{"compound": "Ca2Ni2Ga3", "space_group": "C2/m", "system": "(001)-oriented surface, 12.3 Å slab", "method": "r²SCAN", "average nearest-neighbor distance [angstrom]": 2.521, "separation of the film's two opposite outermost atomic planes [angstrom]": 10.95, "smallest interatomic separation [angstrom]": 2.364}
{"compound": "Mg2RhAl3", "space_group": "P63/mmc", "system": "(10-10)-oriented surface, 9.1 Å slab", "method": "r²SCAN", "average nearest-neighbor distance [angstrom]": 2.708, "separation of the film's two opposite outermost atomic planes [angstrom]": 7.723, "smallest interatomic separation [angstrom]": 2.563}